First-principles data

Compound & Space group & Method & Remark & Result \\
\hline
Ti$_2$Ba$_3$O$_3$S$_4$ & P6$_3$ & DFT-HSE06 & doubtful & directionally averaged hole effective mass (harmonic mean) 3.787 mₑ \\
HgSiSe & P2$_1$/m & DFT (LDA) & doubtful: it includes the strain energy of another functional's geometry & ΔH$_f$ -0.02 eV per atom \\